Computed values

* ThRh2Ga (space group P63/mmc): r2SCAN meta-GGA density of electronic states at εF 0.53 per eV per atom
* K2HfCl8 (space group C2/m): r2SCAN+rVV10 mean K Bader volume 21.5 Å³, mean Hf Bader volume 11.4 Å³, mean Cl Bader volume 32.7 Å³